Task: estimate the PBEsol result for CaTiH6 (space group R-3, No. 148) (remark: doubtful: the result may have an error that comes from the set-up or the analysis).
Answer: reflectivity at 589 nm 10.55 %, RI at 589 nm 1.351 and imaginary part of the refractive index at 589 nm 0.717

Task: estimate the TASK result for PbSn2ZnTe4 (space group Pmm2, No. 25) (at 1.5 GPa).
Answer: reflectivity at 589 nm 50.74 %, imaginary part of the refractive index at 589 nm 2.777, RI at 193 nm 1.152 and imaginary part of the refractive index at 193 nm 1.502

Q: What does r²SCAN give for SrCu2Se4 (space group I4_1/a, No. 88)?
A: The reflectivity at 589 nm is 47.19 %, the RI at 589 nm is 1.524, the imaginary part of the refractive index at 589 nm is 2.275, the RI at 193 nm is 1.727 and the imaginary part of the refractive index at 193 nm is 1.553.

Task: estimate the r2SCAN+rVV10 result for Ta2MoS4Se2 (space group P-6m2, No. 187) (-1.5% biaxial strain in the (0001) plane).
Answer: reflectivity at 589 nm 30.38 %, RI at 589 nm 3.379, imaginary part of the refractive index at 589 nm 0.490, RI at 193 nm 2.089 and imaginary part of the refractive index at 193 nm 2.070

Task: estimate the PBEsol result for NbCu8 (space group I4/mmm, No. 139).
Answer: reflectivity at 589 nm 49.22 %, RI at 589 nm 3.422, imaginary part of the refractive index at 589 nm 2.720, RI at 193 nm 1.105 and imaginary part of the refractive index at 193 nm 1.864

Q: What does PBEsol give for Zr2WSi2 (space group P4/mbm) (+1.6% biaxial strain in the (001) plane)?
A: The reflectivity at 589 nm is 49.14 %, the RI at 589 nm is 3.531, the imaginary part of the refractive index at 589 nm is 2.691, the RI at 193 nm is 2.246 and the imaginary part of the refractive index at 193 nm is 2.567.

Q: What does LAK give for titanium monoselenide (space group Pnma, No. 62) (-1.2% biaxial strain in the (001) plane)?
A: The reflectivity at 589 nm is 47.14 %, the RI at 589 nm is 2.920, the imaginary part of the refractive index at 589 nm is 2.594, the RI at 193 nm is 2.253 and the imaginary part of the refractive index at 193 nm is 2.023.

Task: estimate the AM05 result for MgPd3Cu2 (space group P-3m1, No. 164).
Answer: reflectivity at 589 nm 63.48 %, RI at 589 nm 2.211, imaginary part of the refractive index at 589 nm 3.730, RI at 193 nm 1.063 and imaginary part of the refractive index at 193 nm 1.344

Task: estimate the TM result for silver antimony sulfide (space group Pma2, No. 28).
Answer: reflectivity at 589 nm 54.50 %, imaginary part of the refractive index at 589 nm 3.211, RI at 193 nm 1.371 and imaginary part of the refractive index at 193 nm 1.845

Task: estimate the r²SCAN result for Zr2Al3 (space group Fdd2, No. 43) (-2% biaxial strain in the (001) plane).
Answer: reflectivity at 589 nm 50.79 %, RI at 589 nm 3.459, imaginary part of the refractive index at 589 nm 2.869, RI at 193 nm 1.740 and imaginary part of the refractive index at 193 nm 2.681

Q: What does PBEsol give for RuAl2 (space group I4/mmm, No. 139)?
A: The reflectivity at 589 nm is 44.48 %, the RI at 589 nm is 4.830, the imaginary part of the refractive index at 589 nm is 0.900, the RI at 193 nm is 2.194 and the imaginary part of the refractive index at 193 nm is 2.931.

Task: estimate the r²SCAN result for HfTiP (space group P-62m, No. 189) (+1% uniaxial strain along [11-20], other dimensions held).
Answer: reflectivity at 589 nm 61.54 %, RI at 589 nm 3.021, imaginary part of the refractive index at 589 nm 3.905, RI at 193 nm 2.322 and imaginary part of the refractive index at 193 nm 2.067

Q: What does PBEsol give for Rb2SbSeCl5 (space group I4mm)?
A: The reflectivity at 589 nm is 11.91 %, the RI at 589 nm is 2.047, the imaginary part of the refractive index at 589 nm is 0.102, the RI at 193 nm is 2.018 and the imaginary part of the refractive index at 193 nm is 0.999.

Task: estimate the r2SCAN+D3(BJ) result for ordered Hf0.5Zr0.5I2Cl (space group C2, No. 5) (+1% biaxial strain in the (001) plane).
Answer: reflectivity at 589 nm 13.10 %, RI at 589 nm 2.133, imaginary part of the refractive index at 589 nm 0.054, RI at 193 nm 2.108 and imaginary part of the refractive index at 193 nm 0.894

Q: What does optB88-vdW give for D022 vanadium trialuminide (space group I4/mmm, No. 139)?
A: The reflectivity at 589 nm is 55.14 %, the RI at 589 nm is 5.255, the imaginary part of the refractive index at 589 nm is 2.781, the RI at 193 nm is 0.834 and the imaginary part of the refractive index at 193 nm is 3.112.

Q: What does r²SCAN give for Zr2MoSi2 (space group P4/mbm, No. 127) (+3.6% shear strain between [110] and [001])?
A: The reflectivity at 589 nm is 52.91 %, the RI at 589 nm is 3.706, the imaginary part of the refractive index at 589 nm is 3.055, the RI at 193 nm is 2.331 and the imaginary part of the refractive index at 193 nm is 2.155.